Task: estimate the DFT (PBEsol) result for Mg2BaP2O8 (space group R-3).
Answer: one-third of the trace of the high-frequency dielectric tensor 2.936 and long-wavelength refractive index n_∞ averaged over polarisation directions 1.714

Task: estimate the DFT (PBEsol) result for YSc3Al4O12 (space group Pm).
Answer: one-third of the trace of the high-frequency dielectric tensor 4.383 and long-wavelength refractive index n_∞ averaged over polarisation directions 2.094

Q: What does EV93 give for Li2Mg2BiAs (space group P-4m2) (remark: doubtful)?
A: The one-third of the trace of the high-frequency dielectric tensor is 9.681 and the long-wavelength refractive index n_∞ averaged over polarisation directions is 3.111.

Q: What does DFT (LDA) give for WPtSrO6 (space group P312)?
A: The one-third of the trace of the high-frequency dielectric tensor is 5.249 and the long-wavelength refractive index n_∞ averaged over polarisation directions is 2.291.

Q: What does GAM give for Sr3RaS4 (space group Cmmm)?
A: The one-third of the trace of the high-frequency dielectric tensor is 4.284 and the long-wavelength refractive index n_∞ averaged over polarisation directions is 2.070.

Task: estimate the DFT (PBEsol) result for beta-Zn2V2O7 (space group C2/m).
Answer: one-third of the trace of the high-frequency dielectric tensor 5.601 and long-wavelength refractive index n_∞ averaged over polarisation directions 2.367

Q: What does DFT (PBEsol) give for ordered AlP0.5As0.5 (space group I-42d)?
A: The one-third of the trace of the high-frequency dielectric tensor is 8.927 and the long-wavelength refractive index n_∞ averaged over polarisation directions is 2.988.

Task: estimate the DFT (PBEsol) result for Sb2Ga2O4SeS (space group I4mm).
Answer: one-third of the trace of the high-frequency dielectric tensor 8.542 and long-wavelength refractive index n_∞ averaged over polarisation directions 2.923